DFT results

At the r²SCAN+rVV10//rev-vdW-DF2 level, cyclo[CH(CH(CH3)2)CH2CH2CH(CH3)CH2CH2] adsorbed on Ru(10-15) (remark: the same calculation in rev-vdW-DF2 missed its lab check on binding energies) shows a harmonic free energy of adsorption at 10 Pa and 200 °C of -0.47 eV, a harmonic free energy of adsorption at 10 Pa and 300 °C of -0.20 eV and a harmonic free energy of adsorption at 10 Pa and 400 °C of 0.07 eV.
According to scalar-relativistic ωB97M-V, an isolated neutral Cr–Br atom pair (lowest electronic state found, relative to the separate atoms) (remark: not checked against measurements) has an interatomic potential energy U(r) at r = 2 Å of -2.373 eV.